| crystal | space group | system | theory | remark | result |
|---|---|---|---|---|---|
| rutile SnO2 | P42/mnm | Ti on Sn's site | DD-RSH-CAM | less sure for a partly filled d or f shell; the carriers may be the host's own; a charge may not be stable; the host's gap may be too wide; this method missed its lab check | transition level ε(+1/+2) measured from the VBM 1.01 eV; transition level ε(+1/+2) measured down from the CBM 3.13 eV |
| cubic GaAs | - | - | PBEsol | - | As–Ga distance to the 4 nearest Ga neighbors 2.46 Å; stretching force constant between arsenic and each of its 4 nearest gallium atoms 5.9 eV/Å² |
| Me2S2 adsorbed on bare Cu(111) | - | coverage 1.14 per nm², reacted: split into 2 × CH3S (on Cu), 1 S-S bond opened | vdW-DF2 | the same calculation in r2SCAN+rVV10 missed its lab check; other products may be lower | E_ads for reactive adsorption from the gas phase (negative if exothermic) -1.59 eV |
| an isolated pair of neutral Mg and P atoms | - | lowest electronic state found, head-on collision, by centre-of-mass energy | scalar-relativistic PBE0 | not checked against measurements | minimum internuclear distance at a collision energy of 1000 eV 0.3767 Å; minimum internuclear distance at a collision energy of 3000 eV 0.2309 Å |
| am-InGaZnO4 | - | Zn atom (neighbours O at 1.94, 2.02, 2.08 and 2.24 Å; H at 1.78 Å; nearest metal Zn at 2.93 Å; 1.78 Å from the defect) at interstitial H (charge -1; as H on metal; nearest metals Zn at 1.8 Å, Ga at 1.8 Å, In at 2.1 Å, In at 2.7 Å and Zn at 3.1 Å) | HSE06 ΔSCF on r2SCAN geometries | not checked against measurements; a learned potential made the glass; usually not the lowest form at this charge; without the cell's charged background, about 0.2 eV higher per unit of positive charge | core-electron binding energy shift ΔCEBE of Zn 2p from the Zn mean in the defect-free film -0.62 eV |
| hexagonal YMgIn | P-62m, #189 | geometry optimized at the r²SCAN level | r2SCAN with spin–orbit coupling + Boltzmann transport with a constant mean free path | not checked against measurements | transverse orbital magnetoresistance Δρ/ρ at Bλ = 100 T nm (averaged over three axes) 1.9 %; transverse orbital magnetoresistance Δρ/ρ at Bλ = 1000 T nm (averaged over three axes) 100 %; orbital magnetoresistance with field parallel to current (average of three axes, B times mean free path = 100 T nm) 0.46 %; orbital magnetoresistance with field parallel to current (average of three axes, B times mean free path = 1000 T nm) 11 % |
| B(OH)2(OB(OH)2) + H2O → 2 B(OH)3 in water | - | undissociated species, c = 1 mol/L, pure H2O as implicit solvent only | LC-ωPBE-D3(BJ)/SMD//B3LYP-D4 | checked against only a few measurements | reaction Gibbs energy ΔrG at 25 °C -20.3 kJ/mol |
| octafluorocyclobutane adsorbed on Si(100)-(2×1), with one OH and one H on each dimer, and every OH on the same side of the row | - | coverage 0.85 per nm², intact | r2SCAN+rVV10 | - | E_def,surf 0.05 eV; deformation energy of the adsorbate 0.01 eV; interaction energy between the deformed adsorbate and the deformed surface -0.45 eV; non-local van der Waals contribution to the adsorption energy -0.28 eV |
| orthorhombic TiSi2 | Cmcm, #63 | - | r²SCAN | not checked against measurements | area-normalised bulk conductance in the ballistic limit ([1-10] direction, 300 K) 0.238 ×10¹⁵ S/m² |
| gaseous Al(C5H7O3)3 (C5H7O3 has SMILES COC(=O)C=C(C)[O-]) | - | from the crystal with space group P-1, 2 formula units per primitive cell | rev-vdW-DF2 | - | total dipole moment μ_tot 2.53 D; lowest ω_harm 6 cm-1; average aluminum–oxygen bond length 1.896 Å |
| polar orthorhombic (Pca21) ZrO2 with Ti on 3.12% of the cation sites | - | stress-free, one quasi-random Zr31TiO64 cell, single domain, axis 1 the long one and 3 along the polarization as counted from fluorite | r²SCAN | not checked against measurements | elastic tensor component C11 317 GPa; elastic tensor component C22 375 GPa; elastic tensor component C33 372 GPa; elastic tensor component C23 116 GPa; elastic tensor component C13 84 GPa; elastic tensor component C12 114 GPa |
| amorphous Al2O3 on amorphous In3GaZn2O8 | - | In atom (bonded to 3 O at 2.11 to 2.21 Å and 1 Ga at 2.71 Å; 1.6 Å from the defect's centre; 1.0 Å into the amorphous In3GaZn2O8 from the interface) at an O vacancy (charge 0; 0.1 Å into the amorphous In3GaZn2O8 from the interface) in a stack | PBEsol ΔSCF on HSE06 geometries | atoms' shifts narrowly missed their lab check; one small model of the interface; not converged with the cell's size | In 3d BE shift vs. the same atom without the defect -0.06 eV; initial-state In 3d binding energy shift relative to the same atom in the defect-free structure 0.34 eV; In 3d chemical shift due to final-state effects, relative to the same atom in the defect-free system -0.40 eV |